| crystal | symmetry | case | method | remark | result |
|---|---|---|---|---|---|
| gas-phase dissociation W(C2Me2)(CO)4 → W(CO)4 + MeC≡CMe | - | C2Me2: 2-butyne | r²SCAN-D4//ωB97X-D3(BJ) | not checked against measurements | bond strength (BDE, 0 K) 2.48 eV |
| clean Si(001)-2×1 with rebonded SB steps | - | reaction AsH3(g) → AsH2* + H* (dissociative adsorption) at the two atoms of the upper terrace's last dimer (bare Si and bare Si), 4.73 nm² cell | rev-vdW-DF2//r²SCAN+rVV10 | not checked against measurements; the steps were kept buckled, though a level form with spins is lower in some methods | binding energy before reaction (negative if bound) -0.69 eV; reaction energy ΔE, separated reactants → product -2.16 eV |
| HfO2 | P2_1/c, no. 14 | baddeleyite, a < b < c, β = 100°, uniaxial tensile stress along [010] | r²SCAN | - | lowest phonon frequency at 10% tensile strain (small-supercell wavevectors, translational modes excluded, negative if imaginary) 2.36 THz |
| one molybdenum adatom on a 1×1 commensurate copper overlayer two atomic layers thick on Rh(111) | - | - | PBEsol | not checked against measurements; the adatom is metastable, as it's lower once it enters or rearranges the surface; functionals disagree on its spin; the added element's arrangement is assumed | adatom–substrate atom exchange barrier 0.291 eV |
| bixbyite In2O3 | Ia-3 | interstitial F, charge 0, spin 1/2, about C1 symmetry, nucleus: In with 5 O at 2.11 to 2.21 Å and 1 F at 2.12 Å, 3.16 Å from the atom with the most spin | HSE06 | - | quadrupolar coupling constant C_Q of ¹¹⁵In 227 MHz; EFG asymmetry parameter η 0.02; spin density integrated over the atom's Voronoi cell -0.002 electrons; s-projected spin magnetization within the atom's PAW sphere -0.001 electrons; N_p↑ − N_p↓ in the atom's PAW sphere -0.001 electrons |
| Al3Sc | Pm-3m | Ga migration by the vacancy mechanism, on Al's site, paired with a vacancy of Al | RPBE on r²SCAN geometries | the same calculation in r2SCAN missed its lab check | activation energy of diffusion at a fixed vacancy concentration 0.89 eV |
| dissociative electron attachment to gas-phase ZrOI yielding I⁻ and ZrO | - | - | CCSD(T)//ωB97X-D3(BJ) | not checked against measurements; some of this molecule's thresholds have a large triples correction; a ground state's spin is unsure | thermodynamic energy threshold E_thr at 0 K 0.33 eV |
| β-Si3N4 | - | C_Si-C_Si associate, q = -1, S = 1/2, approximately C1 symmetry | DD-PBE0 on HSE06 geometries | this charge is never the stable one | N↑ − N↓ summed over all C atoms 0.68 electrons; N↑ − N↓ summed over all N atoms 0.20 electrons; N↑ − N↓ summed over all Si atoms 0.12 electrons |
| CH3 adlayer on Si-terminated Mo5Si3(110) | - | surface cell area 1.01 nm² | r²SCAN+rVV10//rev-vdW-DF2 | not checked against measurements; the surface itself rearranges; a forced packing, past saturation | average chemisorption or physisorption energy per adsorbate at 14.9 per nm², negative if bound -0.82 eV |
| self-standing CeO2(110) film of 8 cationic layers derived from the bulk Fm-3m fluorite structure | - | HF uptake: 2 per 42 Å² per face | r²SCAN+rVV10 | not checked against measurements; sensitive to the arrangement of H | CN_eff (cation layer 1 from the higher-E_vac side) 6.2; CN_eff (cation layer 2 from the higher-E_vac side) 7.8; CN_eff (cation layer 3 from the higher-E_vac side) 8.0; CN_eff (cation layer 4 from the higher-E_vac side) 8.0; CN_eff (cation layer 5 from the higher-E_vac side) 8.0; CN_eff (cation layer 6 from the higher-E_vac side) 8.0 |
| slab model of the tetragonal Hf0.5Zr0.5O2 (100) surface (P42/nmc, free-standing, 8 cation layers) | - | cations ordered in alternating Hf and Zr planes, 3 H2O added to each face of the 37 Å² surface cell, Miller indices for a 3.6 × 3.6 × 5.2 Å cell | one-shot HSE06 on r²SCAN+rVV10 orbitals and geometries | this method missed its lab check; it may have no barrier to the lower form; some molecules are loosely bound and turn easily; sensitive to the arrangement of H; only metastable; the k-mesh can miss a band edge | ionisation energy I from bulk E_v (mean of top and bottom faces) 7.34 eV |
| the gas-phase dissociative ionization e⁻ + GaBr → Ga⁺ + Br + 2 e⁻ | - | - | CCSD(T)//ωB97X-D3(BJ) | not checked against measurements | thermodynamic energy threshold E_thr at 0 K 10.09 eV |